First-principles data

We ran r2SCAN on r2SCAN+rVV10 geometries on a freestanding HfO2 membrane with (101) faces and 5 cation layers, derived from the tetragonal P42/nmc polymorph (HCl adsorbed on both surfaces at 3 per 45 Å² each, indexed to lattice parameters 3.6, 3.6 and 5.2 Å) (remark: not checked against measurements; the bare film is only metastable; it may have no barrier to the lower form; only metastable) and found that its average adsorption energy E_ads per HCl molecule, referenced to the clean slab (negative if favourable) is -1.240 eV. We ran r2SCAN+rVV10 on a freestanding (111)-oriented nonpolar Pbcn ZrO2 thin film with a thickness of 5 cation layers (H2O adsorbed on both surfaces at 2 per 48 Å² each, indexed to lattice parameters 5.0, 5.6 and 5.2 Å) (remark: this method missed its lab check; the Pbcn crystal isn't quite a minimum; the bare film is only metastable; it may have no barrier to the lower form; only metastable) and found that its average adsorption energy E_ads per H2O molecule, referenced to the clean slab (negative if favourable) is -1.778 eV. When a free-standing (101) slab of polar orthorhombic (Pca21) Hf0.5Zr0.5O2 with 8 cation layers ([001] polar axis, Hf and Zr on alternating atomic planes, coverage per 37 Å² of 1 OH⁻ (positive face) and 1 H⁺ (negative face)) is calculated with r2SCAN on r2SCAN+rVV10 geometries (remark: not checked against measurements; the bare film is only metastable), the E_ads per charge pair put on the faces of the bare film by taking up H2O (negative if favourable) is -3.181 eV.